crystal & symmetry & theory & remark & net magnetic moment μ [μB per atom] \\
\hline
monoclinic MoLiO$_3$ & Cc, no. 9 & r2SCAN+U & the magnetic order is undecided & 0.0 \\
monoclinic SrGe$_4$O$_9$ & C2, no. 5 & r²SCAN & - & 0.0 \\